Calculated properties

Compound & Symmetry & Case & Method & ΔE$_{sub}$ [eV] \\
\hline
molybdenum ruthenium cobalt silicide MoRuCoSi$_3$ & R3m, #160 & Mn-on-Mo substitution (Mn$_{Mo}$) (4-fold site), site fraction 1/6 & r2SCAN & 0.34 \\